First-principles data

harmonic transition-state theory on RPBE//rev-vdW-DF2 gives the bond scission of adsorbed AlH3Br that gives AlH3* and Br* on tungsten (110) a log10 of the forward rate constant in s⁻¹ (200 °C) of 3.2, a log10 of the forward rate constant in s⁻¹ (300 °C) of 4.7, a log10 of the forward rate constant in s⁻¹ (400 °C) of 5.8 and a log10 of the backward rate constant in s⁻¹ (300 °C, per site at unit coverages) of 4.7.
DD-PBE0 on HSE06 geometries predicts that the F_C–Va_C pair in 4H-SiC in P6_3mc (4H polytype, charge +2, spin 1/2, on the quasi-cubic site of C and the quasi-cubic site of C, about C1 symmetry, nucleus: Si with 3 C at 1.86 to 1.91 Å and 1 Si at 2.60 Å, 3.2 Å from the atom with the most spin) (remark: the isotropic part lacks core polarization) has an isotropic ²⁹Si hyperfine coupling a of -197 MHz and an axial ²⁹Si hyperfine coupling b (A∥ = a + 2b) of -23.5 MHz.
ωB97M(2)//PBE0-D3(BJ) predicts that the gas-phase reaction Al(CH3CH(CH2)CH3)2Cp → AlH(CH3CH(CH2)CH3)Cp + CH3C(CH2)CH3 (remark: the same calculation in ωB97M-V missed its lab check) has a reaction enthalpy at 298 K of 104.5 kJ/mol.
ωB97M-V/C-PCM//B3LYP-D4 with no outer waters and a literature proton hydration energy gives [Hf(OH)2(H2O)6]²⁺ = [Hf(OH)3(H2O)4]⁺ + H2O + H⁺ (aqueous) (remark: the same calculation in ωB97M-V/SMD missed its lab check) a pKa at 25 °C of -5.8.
ωB97M-V//ωB97X-D3(BJ) gives the gas-phase ion-pair formation e⁻ + GeCl3(OSiMe3) → GeCl2(OSiMe3)⁺ + Cl⁻ + e⁻ (remark: not checked against measurements) a thermochemical threshold energy at 0 K of 8.06 eV.
HSE06-D3//r²SCAN+rVV10 predicts that HCl adsorbed on fluorinated anatase TiO2(001), with 4.7 terminal F per nm² (coverage 0.78 per nm², intact) (remark: not checked against measurements; the real surface's reconstruction is left out) has an adsorption energy (negative if bound) of -0.29 eV.
PBEsol on HSE06 geometries predicts that the Ge_Al–H_i pair in alpha-Al2O3 in R-3c (charge +1, spin 1/2, about C1 symmetry, nucleus: O with 1 H at 0.99 Å and 3 Al at 1.90 to 2.08 Å, 2.45 Å from the atom with the most spin) (remark: this charge is never the stable one) has an isotropic ¹⁷O hyperfine coupling a of -77.8 MHz, an axial ¹⁷O hyperfine coupling b (A∥ = a + 2b) of -3.06 MHz, a quadrupole coupling eQVzz/h of ¹⁷O of -4.48 MHz and a net spin on the atom (in its Voronoi cell) of 0.042 electrons.
rev-vdW-DF2//r²SCAN+rVV10 gives pentakis(dimethylamido)tantalum adsorbed on a full inhibitor layer of bis(dimethylamino)dimethylsilane (bound by SiMe2(NMe2)2 → SiC6H17N2* + ½ H2; 1.9 per nm²) on bare Ru(0001) slab (1.57 nm² cell) (remark: not checked against measurements) a molecular adsorption energy (negative if bound) of -0.61 eV.
r2SCAN gives polar o-Hf0.5Zr0.5O2 with 6.25% of the cations replaced by La and 1.56% of the O sites left vacant as compensation ((001) film at -2% biaxial strain, one quasi-random Hf15Zr15La2O63 cell, uniform polarization reversal with the polar and spacer layers swapping roles) (remark: not checked against measurements) a switching barrier of 61.6 meV per formula unit, an energy of the reversed state relative to the start, with the dopants left in place of 40.1 meV per formula unit and a spontaneous polarization (half the charge switched along c) of 53.1 μC/cm².
r²SCAN-D4//PBE0-D3(BJ) gives the gas-phase reaction Cu(hfac)2(PH3) → Cu(hfac)2 + PH3 (hfac: hexafluoroacetylacetonato) (remark: this method missed its lab check) a bond dissociation enthalpy at 298 K of 27.0 kJ/mol.
r²SCAN + SOC gives Cd3 Y1 in Cmcm (r2SCAN structure, axes c < a < b) a product ρλ of resistivity and mean free path (constant mean free path, along a) of 20.1 ×10⁻¹⁶ Ω m², a product ρλ of resistivity and mean free path (constant mean free path, along b) of 17.9 ×10⁻¹⁶ Ω m², a product ρλ of resistivity and mean free path (constant mean free path, along c) of 11.9 ×10⁻¹⁶ Ω m² and a product ρλ of resistivity and mean free path (constant mean free path, from the conductivity's mean over directions) of 15.9 ×10⁻¹⁶ Ω m².
LAK on r²SCAN geometries predicts that an In atom (bonded to 5 O; 3.93 Å from the defect) at an O vacancy holding one H (charge +1; as H on metal; the missing O was bonded to 1 In, 1 Ga and 2 Zn; nearest metals Ga at 1.7 Å, Zn at 2.1 Å, In at 2.5 Å, Zn at 2.8 Å and Zn at 3.5 Å) in amorphous oxide with a metal composition of In:Ga:Zn = 4:2:3 (remark: such values missed their lab check, which had only other elements; a learned potential made the glass) has a quadrupole coupling C_Q of ¹¹⁵In of -220 MHz.